GaRhMoO6 (space group P42nm) / r2SCAN meta-GGA / elastic constant C11: 287 GPa / elastic constant C12: 230 GPa / elastic constant C13: 170 GPa / elastic constant C33: 343 GPa / elastic constant C44: 94.3 GPa / elastic constant C66: 216 GPa